Calculated properties

1. Cs2NaFeF6 (space group Fm-3m, cubic): r2SCAN+U largest sphere-integrated spin magnetisation 4.10 μ_B
2. Cs3Mo2I9 (space group P6_3/mmc, hexagonal): r2SCAN+U+rVV10 largest sphere-integrated spin magnetisation 2.48 μ_B, energy change from the most favourable altermagnetic order to the most favourable competing order -4.5 meV per magnetic atom
3. Fe4BiSb12 (space group Im-3, cubic): r²SCAN largest sphere-integrated spin magnetisation 1.90 μ_B, energy change from the most favourable altermagnetic order to the most favourable competing order -17 meV per magnetic atom
4. Sc4CoZn3 (space group P4/mmm): r²SCAN largest sphere-integrated spin magnetisation 1.43 μ_B
5. linnaeite (Co3S4): r²SCAN largest sphere-integrated spin magnetisation 2.00 μ_B
6. CrAsO4 (space group I4_1md, tetragonal): r2SCAN+U largest sphere-integrated spin magnetisation 2.35 μ_B, energy change from the most favourable altermagnetic order to the most favourable competing order -1.0 meV per magnetic atom
7. Y2MnInC (space group P4/mmm, tetragonal): r²SCAN largest sphere-integrated spin magnetisation 3.21 μ_B
8. CrRh6Ir2 (space group C2/m): r²SCAN largest sphere-integrated spin magnetisation 2.45 μ_B
9. trigonal Fe3B7O13F boracite: r2SCAN+U largest sphere-integrated spin magnetisation 3.48 μ_B, average spin splitting in the highest 1 eV of occupied states 0.007 eV, average spin splitting within 1 eV above the conduction band minimum 0.004 eV, energy change from the most favourable altermagnetic order to the most favourable competing order 0.2 meV per magnetic atom
10. Ce3MnGaS7 (space group P6_3, hexagonal): r²SCAN largest sphere-integrated spin magnetisation 4.21 μ_B, average spin splitting in the highest 1 eV of occupied states 0.008 eV, average spin splitting within 1 eV above the conduction band minimum 0.004 eV, energy change from the most favourable altermagnetic order to the most favourable competing order 0.7 meV per magnetic atom
11. CeNiIn4 (space group Cmcm, orthorhombic): r²SCAN largest sphere-integrated spin magnetisation 1.04 μ_B
12. K2Y2US6 (space group C2/m, monoclinic): r2SCAN+rVV10 largest sphere-integrated spin magnetisation 1.90 μ_B
13. Ta3CoN (space group P-1, triclinic): r²SCAN largest sphere-integrated spin magnetisation 0.58 μ_B
14. Rb2ReI2Br4 (space group I4/m, tetragonal): r2SCAN+rVV10 largest sphere-integrated spin magnetisation 1.97 μ_B
15. CrCoRh6 (space group P4/mmm, tetragonal): r²SCAN largest sphere-integrated spin magnetisation 2.61 μ_B
16. monoclinic YbO(OH): r²SCAN largest sphere-integrated spin magnetisation 0.93 μ_B
17. Na2RuCl6 (space group P21/c): r²SCAN largest sphere-integrated spin magnetisation 1.34 μ_B, energy change from the most favourable altermagnetic order to the most favourable competing order -0.9 meV per magnetic atom
18. Y2CoRh (space group P4/mmm, tetragonal): r²SCAN largest sphere-integrated spin magnetisation 1.49 μ_B
19. Mn2SiO5 (space group Pnnm): r2SCAN+U largest sphere-integrated spin magnetisation 3.31 μ_B, energy change from the most favourable altermagnetic order to the most favourable competing order -6.1 meV per magnetic atom
20. CePd3As2 (space group C2/m, monoclinic): r²SCAN largest sphere-integrated spin magnetisation 0.95 μ_B
21. SrV2F6 (space group P-31m, trigonal): r2SCAN+U largest sphere-integrated spin magnetisation 2.27 μ_B
22. ScTiCr4 (space group I-4m2): r²SCAN largest sphere-integrated spin magnetisation 2.38 μ_B, average spin splitting in the highest 1 eV of occupied states 0.169 eV, average spin splitting within 1 eV above the conduction band minimum 0.21 eV
23. NiSnCl6 (space group P-31c, trigonal): r2SCAN+U+rVV10 largest sphere-integrated spin magnetisation 1.67 μ_B
24. V3Al (space group P4/mmm, tetragonal): r²SCAN largest sphere-integrated spin magnetisation 1.75 μ_B, energy change from the most favourable altermagnetic order to the most favourable competing order -139 meV per magnetic atom
25. ScTi3Mn8 (space group Cm, monoclinic): r²SCAN largest sphere-integrated spin magnetisation 3.17 μ_B
26. LaFe2Si2 (space group I4/mmm, tetragonal): r²SCAN largest sphere-integrated spin magnetisation 2.43 μ_B
27. YV2Ru2 (space group I4/mmm, tetragonal): r²SCAN largest sphere-integrated spin magnetisation 0.53 μ_B
28. VIr (space group Cmmm, orthorhombic): r²SCAN largest sphere-integrated spin magnetisation 0.57 μ_B
29. Sr2CeTcO6 (space group P2_1/c, monoclinic): r²SCAN largest sphere-integrated spin magnetisation 1.66 μ_B, average spin splitting in the highest 1 eV of occupied states 0.006 eV, average spin splitting within 1 eV above the conduction band minimum 0.007 eV, energy change from the most favourable altermagnetic order to the most favourable competing order 0.8 meV per magnetic atom
30. Mg14VGa (space group Amm2): r²SCAN largest sphere-integrated spin magnetisation 2.97 μ_B
31. Rb3NaNp3S8 (space group R-3m, rhombohedral): r2SCAN+rVV10 largest sphere-integrated spin magnetisation 2.93 μ_B
32. Ti5Te (space group Cmmm, orthorhombic): r²SCAN largest sphere-integrated spin magnetisation 1.08 μ_B